Formula	Space group	Theory	Remark	Net magnetic moment [μB/atom]
Ti2PdN	P63/mmc	DFT-r2SCAN	-	0.0
La3Cu28ZrO48	Fmm2	r2SCAN+U	the magnetic order is undecided	0.0
In2Te2S	Imm2	r2SCAN+rVV10	-	0.0
Ag16Ga15AlSe24S8	P1	DFT-HSE06	-	0.0
TiV5C4	C2/m	DFT-r2SCAN	the magnetic order is undecided	0.0
BiSnSe2Br	Pnma	r2SCAN+rVV10	-	0.0
Sc12Co5In	Immm	DFT-r2SCAN	the magnetic order is undecided	0.0
Mg3Ga2O6	Pmc21	DFT-r2SCAN	-	0.0
Ba2Ni3N2	Aea2	DFT-r2SCAN	the magnetic order is undecided	0.2
Eu3Tl2	C2/c	r2SCAN+rVV10	-	0.0
Y3AsO6	R-3	DFT-r2SCAN	-	0.0
YFe4Al8	I4/mmm	DFT-r2SCAN	-	0.5